Calculated properties

formula  system  theory  remark  result
silicon vacancy close to the Si(001)/Al2O3 interface  4.6 Å into the Si from interface 2, the lower (001) face of Si against Al2O3, at a site bonded to 4 Si  TASK  one site in one model; the same calculation in HSE06 missed its lab check  effective correlation energy U (charge +1) 0.22 eV
a-SiO2/a-InGaZnO4 stack (model 2)  O atom (bonded to 1 H at 0.97 Å, 2 Zn at 1.97 to 2.00 Å and 1 In at 2.44 Å; bonded to the added H; 1.1 Å into the amorphous InGaZnO4 from the interface) at an O vacancy with added H (charge +3; 0.3 Å into the amorphous InGaZnO4 from the interface) in a stack  r2SCAN ΔSCF on HSE06 geometries  atoms' shifts narrowly missed their lab check; one small model of the interface; includes a wider rearrangement of the stack; atoms move off their sites; the passivant doesn't stay bonded at the defect  core-level O 1s binding-energy shift (relative to the mean line inside the amorphous InGaZnO4 without the defect) 2.97 eV